[hybrid DFT (HSE06)] Cu2Ga2SeTe3 in C2: calculated direct gap E_g,dir = 1.300 eV
[DFT (r2SCAN)] ordered Rb₀.₅K₀.₅O in C2/c, no. 15, +2.25% strain along the [001] axis, no transverse cell relaxation: strain energy = 1.492 meV/atom, applied uniaxial stress (σ > 0 for tension) = 1.031 GPa
[DFT (r2SCAN)] Al₆LuY in P-6m2, no. 187 (remark: doubtful): density of states within about 0.2 eV of the Fermi energy = 0.302 states/eV per atom
[HISS] Zn₄Mg₂S₂TeSe₃ in C2, no. 5 (remark: doubtful: it includes the strain energy of another functional's geometry): energy of mixing ΔE_mix (reference states: MgZn₂SSe₂ and MgZn₂STe₂, both in space group Imm2) = 0.715 meV/atom
[DFT (r2SCAN)] W₃Te in Pm-3n, no. 223, in the unit cell of Nb₃Te: average nearest-neighbor distance = 2.713 Å, ⟨d⟩ from the W site to its 14 NNs = 3.062 Å
[DFT (r2SCAN)] Cu₃Ti₃SiGe₂ in P-62m, no. 189, in the unit cell of Sc₃Cu₃SiGe₂: density of states within about 0.2 eV of the Fermi energy = 0.888 states/eV per atom
[hybrid DFT (HSE06)] ε-Ag3Sn in Pmmn, -0.75% uniaxial strain along [010]: strain energy = 0.267 meV/atom, applied uniaxial stress (σ > 0 for tension) = -0.654 GPa
[SevenNet-0 (machine-learned potential)] Hf₃Ge₃N₈ in R-3m, no. 166, biaxially strained by +1.5% in the (11-20) plane: strain energy = 5.948 meV/atom, average in-plane stress (tensile positive) = 5.358 GPa
[SCAN] Ru₂LaAsP in I4mm, no. 107: density of states within about 0.2 eV of the Fermi energy = 0.486 states/eV per atom
[hybrid DFT (HSE06)] CuLaO₃ in R-3c, no. 167, +2.4% [0001] uniaxial strain: density of states within about 0.2 eV of the Fermi energy = 0.203 states/eV per atom
[DFT (r2SCAN)] TiAg₂BaF₈ in P2/m, no. 10, biaxially strained by -0.75% in the (100) plane: length of lattice vector a = 4.554 Å, cell length b = 7.551 Å, c = 5.467 Å, volumetric mass density = 4.913 g cm⁻³, average nearest-neighbor distance = 2.099 Å, ε_zz (z normal to the (100) plane) = 0.622 %
[MACE-MPA-0 (machine-learned potential)] CrBaF₆ in R-3m, no. 166, biaxially strained by +1% in the (0001) plane (remark: without LO-TO splitting): highest Γ-point phonon frequency = 542 cm^-1
[TASK] RuCaSrH₆ in F-43m, no. 216: m_e* = 0.70 m_0
[DFT (r2SCAN)] LuSc3N4 in P-43m (remark: without LO-TO splitting): highest Γ-point phonon frequency = 613 cm^-1
[PET-OMat-S (machine-learned potential)] CdLiSeI in R3m, no. 160: formation energy = -0.95 eV/atom
[vdW-DF3-opt1] AgLiB₂S₄ in I-4, no. 82: calculated energy band gap = 1.98 eV
[r²SCAN+D3(BJ)] Sc₄Se₃SCl₄ in Fmm2, no. 42, biaxially strained by -1% in the (001) plane: softest optical mode frequency at q = 0 (negative if unstable) = 84.09 cm^-1
[HISS] Ni₄PdPt in F-43m, no. 216: mean atomic volume = 12.3 Å3/atom
[r²SCAN+D3(BJ)] Tl2H2TeSe in P-1: formation energy = -0.10 eV/atom
[DFT (r2SCAN)] InK₂RbCl₄ in P2/m, no. 10, biaxially strained by -1.5% in the (001) plane: length of lattice vector a = 7.684 Å, cell length b = 4.447 Å, c = 7.993 Å, volumetric mass density = 2.697 g cm⁻³, average nearest-neighbor distance = 3.154 Å, min. In–1NN distance = 3.215 Å
[PET-OMAD-S (machine-learned potential)] GaNaGeSe₃S in P1, no. 1: transverse acoustic velocity v_T in polycrystalline form = 1.665 km s⁻¹, Debye temperature Θ_D from the average sound velocity = 185.3 K
[DFT (PBEsol)] ordered Sr₀.₅Ca₀.₅AuP in Imm2, no. 44: length of lattice vector a = 4.260 Å, cell length b = 16.30 Å, c = 7.395 Å, volumetric mass density = 7.550 g cm⁻³, average nearest-neighbor distance = 2.688 Å
[DFT (r2SCAN)] YScInN3 in P3m1, -2.25% biaxial strain in the (10-10) plane, other dimensions held: average nearest-neighbor distance = 2.280 Å, min. In–1NN distance = 2.293 Å, longest In bond length in the first coordination shell = 2.353 Å
[hybrid DFT (HSE06)] SnCdTeO₆ in P312, no. 149: formation energy = -1.27 eV/atom
[rVV10] SnGeSe4 in C2/m (remark: without LO-TO splitting): highest Γ-point phonon frequency = 232 cm^-1
[DFT (r2SCAN)] BiIn₂Al₂AsSb₂ in Fmm2, no. 42 (remark: without LO-TO splitting): highest Γ-point phonon frequency = 322 cm^-1
[DFT (r2SCAN)] ordered Rb₀.₅K₀.₅CuSe in P-3m1, no. 164 (remark: without LO-TO splitting): highest Γ-point phonon frequency = 185 cm^-1
[hybrid DFT (HSE06)] Ca3GaN3 in P4/mmm: mean atomic volume = 16.4 Å3/atom
[DFT (PBEsol)] Mn₂PtFe₃ in Cmmm, no. 65 (remark: doubtful; without LO-TO splitting): highest Γ-point phonon frequency = 270 cm^-1
[DFT (r2SCAN)] ZrGeSb in P4/nmm, no. 129, +2% [001] uniaxial strain: density of states within about 0.2 eV of the Fermi energy = 0.324 states/eV per atom, strain energy = 4.985 meV/atom, applied uniaxial stress (σ > 0 for tension) = 3.633 GPa
[DFT (PBEsol)] Mg₄Sr in Fmmm, no. 69: calculated energy band gap = 0.00 eV
[DFT (PBEsol)] AuCu₂Pt₆La₃ in C2/m, no. 12: volumetric mass density = 14.55 g cm⁻³, average nearest-neighbor distance = 2.898 Å, length of lattice vector a = 10.11 Å, cell length b = 5.970 Å, c = 7.233 Å, lattice angle β of the conventional cell = 91.60 °